DD-PBE0 on HSE06 geometries gives Ta on Hf's site in HfO2 (space group Pca21) (charge 0, spin 1/2, about C1 symmetry, nucleus: O with 1 Ta at 2.13 Å and 3 Hf at 2.13 to 2.23 Å, 2.13 Å from the atom with the most spin) (remark: the electron may be partly the host's own) a ¹⁷O A_iso of 0.93 MHz, an axial component of the ¹⁷O hyperfine tensor, (A∥ − A_iso)/2 of -4.53 MHz, a ¹⁷O quadrupole coupling constant of -1.88 MHz and an atomic spin population (Voronoi partitioning) of 0.041 electrons. HSE06 hybrid DFT gives the Ga_i–N_O center in monoclinic gallium sesquioxide (charge +1, spin 1/2, on the O site with 3 Ga at a mean 1.87 Å, about Cs symmetry, nucleus: O with 3 Ga at 1.84 to 1.98 Å, 3.08 Å from the atom with the most spin, mean of 2 alike) (remark: this charge is never the stable one) a ¹⁷O A_iso of -77.5 MHz, an axial component of the ¹⁷O hyperfine tensor, (A∥ − A_iso)/2 of -11.8 MHz, a ¹⁷O quadrupole coupling constant of 5.91 MHz, a quadrupole asymmetry parameter of 0.23, an atomic spin population (Voronoi partitioning) of 0.077 electrons and an atomic s spin population ρs (PAW sphere) of 0.009 electrons. r2SCAN on HSE06 geometries predicts that the V_In–W_In center in c-diindium trioxide (charge +1, spin 1/2, on the In site with 6 O at a mean 2.18 Å and the In site with 6 O at a mean 2.19 Å, about C1 symmetry, nucleus: O with 4 In at 2.16 to 2.22 Å, 2.66 Å from the atom with the most spin) (remark: this charge is never the stable one; in a test radical the isotropic part was over 25% off the all-electron value) has a ¹⁷O A_iso of -9.02 MHz and an axial component of the ¹⁷O hyperfine tensor, (A∥ − A_iso)/2 of -13.3 MHz. DD-PBE0 on HSE06 geometries predicts that the N_O–N_O center in theta-aluminum(III) oxide (charge -1, spin 1/2, on the O site with 3 Al at a mean 1.79 Å and the O site with 3 Al at a mean 1.79 Å, about C2h symmetry, nucleus: O with 4 Al at 1.80 to 2.05 Å, 2.79 Å from the atom with the most spin, mean of 4 alike) (remark: this charge is never the stable one) has a ¹⁷O A_iso of 4.45 MHz, an axial component of the ¹⁷O hyperfine tensor, (A∥ − A_iso)/2 of -0.15 MHz, a ¹⁷O quadrupole coupling constant of 1.19 MHz and an atomic spin population (Voronoi partitioning) of -0.003 electrons. PBEsol on HSE06 geometries gives N on O's site next to Y on Zr's site in monoclinic ZrO2 (space group P21/c) (charge -1, spin 1/2, on the O site with 4 Zr at a mean 2.21 Å, about C1 symmetry, nucleus: O with 2 Zr at 2.01 to 2.10 Å and 1 Y at 2.18 Å, 2.68 Å from the atom with the most spin) (remark: this charge is never the stable one) a ¹⁷O A_iso of -6.14 MHz, an axial component of the ¹⁷O hyperfine tensor, (A∥ − A_iso)/2 of -6.45 MHz, a ¹⁷O quadrupole coupling constant of -0.99 MHz and an atomic spin population (Voronoi partitioning) of 0.039 electrons. PBEsol on HSE06 geometries predicts that Ga on Hf's site next to Ti on Hf's site in HfZrO4 (space group Pc) (polar orthorhombic phase, Hf and Zr in alternate (001) planes, charge 0, spin 1/2, about C1 symmetry, nucleus: O with 1 Hf at 2.10 Å, 1 O at 2.17 Å, 1 Ti at 2.17 Å and 1 Zr at 2.22 Å, 2.17 Å from the atom with the most spin) (remark: a lower, rearranged state exists) has a ¹⁷O A_iso of -50.0 MHz, an axial component of the ¹⁷O hyperfine tensor, (A∥ − A_iso)/2 of -67.2 MHz, a ¹⁷O quadrupole coupling constant of -5.76 MHz and an atomic spin population (Voronoi partitioning) of 0.433 electrons. DD-PBE0 on HSE06 geometries predicts that the N_O–N_O center in α-quartz germanium(IV) oxide (charge +1, spin 1/2, about C1 symmetry, nucleus: O with 2 Ge at 1.73 to 1.75 Å, 2.72 Å from the atom with the most spin) has a ¹⁷O A_iso of -18.9 MHz, an axial component of the ¹⁷O hyperfine tensor, (A∥ − A_iso)/2 of -1.93 MHz, a ¹⁷O quadrupole coupling constant of -7.65 MHz and an atomic spin population (Voronoi partitioning) of 0.012 electrons. DD-PBE0 on HSE06 geometries predicts that the O_i–Hf_La center in A-lanthanum sesquioxide (charge 0, spin 1/2, about Cs symmetry, nucleus: O with 1 O at 2.13 Å and 5 La at 2.42 to 2.97 Å, with the most spin) (remark: this charge is never the stable one) has a ¹⁷O A_iso of -98.3 MHz, an axial component of the ¹⁷O hyperfine tensor, (A∥ − A_iso)/2 of -76.2 MHz, a ¹⁷O quadrupole coupling constant of -7.77 MHz and an atomic spin population (Voronoi partitioning) of 0.491 electrons. PBEsol on HSE06 geometries gives the Li_i–Ga_Si center in low quartz (silicon(IV) oxide) (charge +1, spin 1/2, about C1 symmetry, nucleus: O with 1 Si at 1.70 Å and 1 Ga at 1.93 Å, with the most spin) (remark: HSE06, which gave the structure, may spread the hole too far) a ¹⁷O A_iso of -18.8 MHz, an axial component of the ¹⁷O hyperfine tensor, (A∥ − A_iso)/2 of -75.7 MHz, a ¹⁷O quadrupole coupling constant of -6.02 MHz and an atomic spin population (Voronoi partitioning) of 0.511 electrons. PBEsol on HSE06 geometries predicts that the V_O–N_O center in magnesium monoxide (MgO) (charge 0, spin 1/2, about C2v symmetry, nucleus: O with 6 Mg at 2.08 to 2.14 Å, 2.08 Å from the atom with the most spin, mean of 2 alike) has a ¹⁷O A_iso of -15.0 MHz, an axial component of the ¹⁷O hyperfine tensor, (A∥ − A_iso)/2 of -2.64 MHz, a ¹⁷O quadrupole coupling constant of -0.56 MHz and an atomic spin population (Voronoi partitioning) of 0.019 electrons.